r2SCAN+rVV10 run on rhombohedral Cu3Pt2Gd (space group R3m, #160) finished: formation energy = -0.54 eV atom⁻¹
r2SCAN run on tetragonal BiNi2Y5 (space group I4/mcm, #140), element: F finished: average F binding energy at interstitial sites = 5.79 eV atom⁻¹, volume increase of the F-filled structure relative to the unfilled host = 2.9 %, number of F atoms inserted per formula unit = 1, energy of the F-filled structure relative to competing phases = 34 meV/atom, mean fluorine binding energy in the F-filled host = 5.79 eV
r2SCAN+rVV10 run on orthorhombic Lu2Ca2S5 (space group Amm2, #38) finished: volume per atom = 22.8 Å³ per atom
r2SCAN run on cubic CdNi4Sm (space group F-43m, #216) finished: formation energy = -0.29 eV atom⁻¹
r2SCAN run on tetragonal RhNiSr2O6 (space group I4/m, #87) finished: theoretical density = 6.06 g cm⁻³, energy relative to competing phases = 61 meV/atom, cohesive energy of the solid = 4.91 eV atom⁻¹
HSE06+D3 run on monoclinic HfCdTl2O4 (space group P2/m, #10) finished: calculated minimum vertical gap between the valence and conduction bands = 2.02 eV, calculated energy gap including spin-orbit interaction = 1.14 eV, theoretical density = 10.21 g cm⁻³, energy relative to competing phases = 103 meV/atom
r2SCAN run on Li2SnO3 (space group C2/c) finished: volume per atom = 9.7 Å³ per atom
PBE run on rhombohedral SiB4CP4 (space group R3m, #160) finished: G-modulus = 160 GPa, modulus of elasticity = 365 GPa
r2SCAN run on triclinic LiBrF4 (space group P-1, #2) finished: volume per atom = 15.3 Å³ per atom
HSE06 run on CsYO2 (space group P63/mmc) finished: net spin moment = 0.00 μ_B/atom
r2SCANh run on Ca6Sn5Si7O30 (space group P-1) finished: calculated energy gap including spin-orbit interaction = 5.21 eV, energy relative to competing phases = 15 meV/atom
r2SCAN+rVV10 run on orthorhombic HgBa2As2 (space group Pnnm, #58) finished: calculated energy band gap = 0.34 eV